Simulation summary

Crystal & Space group & Case & Functional & Result \\
\hline
PtTiO4 & Cmmm & (010) surface & r2SCAN meta-GGA & E$_{vac}$ − E$_{F}$ 6.41 eV \\
Na6Bi2Mg2HgCdO12 & P2 & temperature: 300 & Boltzmann equation in r2SCAN & lattice thermal conductivity (κ$_{xx}$ + κ$_{yy}$ + κ$_{zz}$)/3 at 300 K in r2SCAN 2.49 W/(m K); r2SCAN BTE phonon thermal conductivity κ$_{ph}$ in the direction of poorest heat conduction at 300 K 2.00 W/(m K); ratio of κ$_{L}$ in the most conductive direction to that in the least conductive at 300 K (Boltzmann transport, r²SCAN) 1.39; mean phonon Γ/ω (r2SCAN, 300 K) 3.0 %; Wigner coherence term as a fraction of the total lattice thermal conductivity at 300 K (r2SCAN, Boltzmann transport) 15.53 % \\
Cu3AuH & Pm-3m & - & r2SCAN meta-GGA & degree of current spin polarization (negative when minority-spin dominated) 0.00 %; ħω_p (minimum over directions) 6.83 eV; maximum plasma frequency over all directions 6.83 eV; electron mean free path–resistivity product λρ_0 9.8 10⁻¹⁶ Ω m²; resistivity × electron MFP, best axis 9.8 10⁻¹⁶ Ω m²; worst-axis ρλ product 9.8 10⁻¹⁶ Ω m² \\
rhombohedral GaAl$_{4}$P$_{5}$ & #160 & - & r2SCAN+rVV10 & net magnetization 0.00 μB/atom \\
BaHg5 & P6/mmm & - & GGA-PBEsol & net magnetization 0.00 μB/atom \\
tetragonal Be$_{3}$As$_{2}$ & #122 & - & HSE06 hybrid DFT & computed min. direct gap 1.11 eV \\
orthorhombic CdBe$_{3}$Se$_{4}$ & #31 & - & r2SCAN+rVV10 & volume 19.4 Å³ per atom \\
orthorhombic Na$_{3}$CuSn$_{2}$Ge$_{2}$ & #59 & - & HSE06 hybrid DFT & net magnetization 0.00 μB/atom \\
monoclinic Cs$_{2}$SnGeTe$_{4}$ & #14 & - & r2SCAN+rVV10 & formation energy per atom -0.66 eV/atom \\
Ag2MgGeS4 & I-42m & - & HSE06 hybrid DFT & computed E$_{g}$ 2.00 eV \\
orthorhombic Ba$_{2}$La$_{4}$CuPtO$_{10}$ & #65 & - & r2SCAN+U & formation energy per atom -2.97 eV/atom \\
hexagonal Mo$_{2}$Se$_{3}$S & #187 & - & r2SCAN+rVV10 & mass per unit volume 6.39 g/cm^3; decomposition energy ΔE$_{d}$ (compound minus competing phases) 9 meV atom⁻¹; E$_{coh}$ 4.67 eV/atom \\
YBiTeO6 & P212121 & - & r2SCAN meta-GGA & volume 14.2 Å³ per atom \\
trigonal LaAcO$_{2}$Te & #156 & (11-20) surface & r2SCAN+rVV10 & γ$_{surf}$ 0.74 J m-2 \\
Fe2CoCuBe4 & P4/mmm & - & r2SCAN meta-GGA & volume 9.3 Å³ per atom \\
tetragonal AlTi$_{2}$Nb$_{2}$N$_{5}$ & #139 & (001) surface & r2SCAN meta-GGA & γ$_{surf}$ 1.19 J m-2 \\
orthorhombic CuSn$_{2}$Bi$_{3}$ & #44 & - & r2SCAN+rVV10 & formation energy per atom 0.17 eV/atom \\
orthorhombic K$_{2}$SrHgSb$_{2}$ & #26 & - & r2SCAN+rVV10 & volume 33.0 Å³ per atom \\
Ga13O2N11 & I-4m2 & - & GGA-PBEsol & shear modulus μ 78 GPa; Young modulus 203 GPa \\
hexagonal TiSn & #194 & (10-10) surface & r2SCAN meta-GGA & E$_{vac}$ − E$_{F}$ 4.71 eV \\
rhombohedral RbPbAt$_{3}$ & #161 & (0001) surface & r2SCAN+rVV10 & γ$_{surf}$ 0.22 J m-2 \\
orthorhombic Mn$_{6}$Co$_{5}$Ge & #65 & - & phonons alone in PBEsol, with the spins held in order, at 300 K & electron MFP for e-ph scattering ℓ$_{e}$-ph(300 K) 11.7 nm; phonon-limited electrical resistivity at 300 K 22.71 micro-ohm cm \\
orthorhombic Pd$_{5}$Al$_{3}$ & #55 & - & r2SCAN meta-GGA & bulk elastic modulus 175 GPa \\
cubic Y$_{3}$MgN & #221 & (210) surface & r2SCAN meta-GGA & E$_{vac}$ − E$_{F}$ 2.88 eV \\